Computed values

formula; space group; case; method; remark; result
Ru3GaAl2; Cmmm; -; vdW-DF-C09; -; DOS near EF (about ±0.4 eV) 0.764 states/eV per atom
TiMo; Pm3̄m; -; EAM (force field); -; mixing enthalpy (reference states: Mo and Ti, both in space group Im3̄m) 40.75 meV per atom
ordered InP₀.₁₂₅As₀.₇₅Sb₀.₁₂₅; Fmm2; neutral P-on-In antisite defect (next to 4 As), 32 atoms per supercell, pure elements as reference; PET-OMat-S+D3(BJ) (machine-learned potential); -; ΔEf 1.82 eV
Ti₃TaC₂; R3̄m; neutral vacancy on the Ti sublattice, calculated in a cell of 24 atoms; r2SCAN; -; DOS near EF (about ±0.4 eV) 0.562 states/eV per atom
(112̄0) ScTaN₂ surface; P6₃/mmc; slab thickness = 6.1 Å; MACE-MPA-0 (machine-learned potential); -; surface energy 2.38 J/m^2
Ti₂VC; P6₃/mmc; neutral vanadium-on-Ti antisite defect, 32 atoms per supercell, pure elements as reference; PBEsol; doubtful: the cells may differ in a second way, such as a distortion that only some of them made, so their differences needn't come from the stated change; ΔEf 0.11 eV
(110) Sc₃Rh surface; Pnma; slab thickness = 7.8 Å; SG4; -; E_vac − EF 3.51 eV
RuPdSi₄; R3̄m; neutral vacancy on the Ru sublattice, 24 atoms per supercell, pure elements as reference; r2SCAN; -; ΔEf 1.82 eV
(100) Ba₃IrO₇ surface; P4/mbm; slab thickness = 11.6 Å; LDA; -; "DOS near EF (about ±0.2 eV) 0.855 states/eV per atom; spin polarization P close to the Fermi level 24.28 %; maximum local spin moment 0.407 μ_B"
Pt7In; Fm-3m; Hg substituting for In, 1 in 4; HSE06; doubtful; ΔE_sub 1.64 eV
Sc₂MnC₂; C2/m; -; r2SCAN; -; ΔEf -0.49 eV atom⁻¹
Sr₂MgPt₂Sn₃; Cm; -; PET-OMat-S (machine-learned potential); -; frequency of the lowest Γ-point optical mode (negative values denote imaginary frequencies) 64.41 cm-1